Calculated properties

According to B1WC, CaAl₂Ga₂O₇ (space group P1̄) (remark: doubtful: it includes the strain energy of another functional's geometry) has an energy of mixing from CaGa4O7 and CaAl4O7 in the C2/c structure of 2.706 meV/atom.
According to LDA, CaAlGa₃O₇ (space group P1) (remark: doubtful: it includes the strain energy of another functional's geometry) has an energy of mixing from CaGa4O7 and CaAl4O7 in the C2/c structure of 2.786 meV/atom.